First-principles data

According to PBE, monoclinic TiSiO4 [P21/c] has a mean distance from the Ti site to its 6 nearest neighbours of 1.962 Å.